Q: What does GGA-PBEsol give for the (11-20) surface of Sc3HfSn2C2 in P3m1 (8.3 Å film)?
A: The specific surface energy is 1.89 J/m2.

Q: What does BEEF-vdW give for Cu(Ni) (6-fold site) in B2CaNi7Sr2 in C2/m (1 in 21)?
A: The average DOS within approximately ±0.4 eV of the Fermi level is 0.375 states/eV per atom.